The (001) surface plane of LaTaO4 (lanthanum tantalate) in I41/a, tetragonal (film 11.5 angstroms in thickness) was studied in GGA-PBEsol, where its ⟨dNN⟩ equals 1.962 Å, its slab thickness between the outermost nuclei equals 10.34 Å and its minimum distance between any two atoms equals 1.838 Å.
A Cl substitutional on N (ClN) in w-boron nitride (6.25% Cl doping) was studied in HSE06 hybrid DFT (remark: doubtful: the cells may differ in a second way, such as a distortion that only some of them made, so their differences needn't come from the stated change), where its theoretical largest energy gap near the Fermi level equals 4.219 eV and its theoretical occupied-unoccupied gap equals 4.219 eV. In the lab, undoped BN (hexagonal (h-BN), P63/mmc) shows a band gap of 5.8 eV (reflection).
Within HSE06 hybrid DFT, the (10-10) surface of Sc3FeIn3Ge2 in P-62m (18.3 Å film) (remark: doubtful: it includes the strain energy of another functional's geometry) is found to have a specific surface energy of 1.16 J/m^2.
Within r2SCAN meta-GGA, Nb3In(110) in P4/mmm, tetragonal (film 7.2 angstroms in thickness) is found to have a ⟨dNN⟩ of 2.797 Å, a slab thickness between the outermost nuclei of 5.362 Å and a minimum distance between any two atoms of 2.685 Å.
The (11-20) surface of Sc4ZnC2Bi in P-6m2 (6.7 Å film) was studied in GGA-PBEsol, where its specific surface energy equals 1.30 J/m^2.
Sn3GeS2Se6 in P3m1, trigonal was studied in r2SCAN+D3(BJ), where its theoretical largest energy gap near the Fermi level equals 0.310 eV and its theoretical occupied-unoccupied gap equals 0.310 eV.
Au2Ag3Cu2(100) in Cmmm, orthorhombic (film 10.2 angstroms in thickness) was studied in HSE06 hybrid DFT, where its theoretical energy gap equals 0.00 eV.
YRhNiB2C(100) in I-4m2, tetragonal (film 3.6 angstroms in thickness) was studied in HSE06 hybrid DFT, where its theoretical energy gap equals 0.00 eV.
Within PET-MAD-S 1.6+D3(BJ) (machine-learned potential), PoHgSe2 in C2/m, monoclinic (remark: without LO-TO splitting) is found to have a highest-frequency Γ mode without LO–TO splitting of 217 1/cm.
Within vdW-DF2, a S substitutional on Cl (SCl) in elpasolite cesium sodium yttrium chloride (1 out of 24) is found to have a total magnetic moment per cell of 1 μ_B and a max. atomic spin moment ms of 0.877 μ_B.
Within HSE06+D3(BJ), an Au substitutional on Mg (AuMg) (site 2 of 2) in Mg3Zn5O8 in Fmm2, orthorhombic (1 out of 6) is found to have a theoretical largest energy gap near the Fermi level of 1.570 eV, a theoretical occupied-unoccupied gap of 1.570 eV, a total magnetic moment per cell of 1 μ_B and a max. atomic spin moment ms of 0.501 μ_B.
Ti8Ta6Al in R-3 was studied in PET-MAD-S 1.6 (machine-learned potential), where its volume per atom equals 17.5 Å^3/atom.
A Hf substitutional on Zr (HfZr) in ZrAgCu in P-6m2, hexagonal (1 out of 12) was studied in r2SCAN+SOC, where its electronic DOS in a window of about ±0.4 eV centered on the Fermi energy equals 0.617 states/eV per atom.
A slab cut parallel to the (10-10) plane of Ca2RhZn3 (roughly 9 angstroms thick, using the ordered phase's crystallographic axes, outermost calcium atoms replaced by barium) was studied in optB88-vdW, where its electronic DOS in a window of about ±0.2 eV centered on the Fermi energy equals 0.600 states/eV per atom.
Within PET-OMat-S (machine-learned potential), V4Co3Ru in Im-3m, cubic is found to have a volume per atom of 12.6 Å^3/atom.
BaCaPt(101) in P4/nmm, tetragonal (film 12.2 angstroms in thickness) was studied in r2SCAN meta-GGA (remark: doubtful), where its electronic DOS in a window of about ±0.2 eV centered on the Fermi energy equals 0.466 states/eV per atom.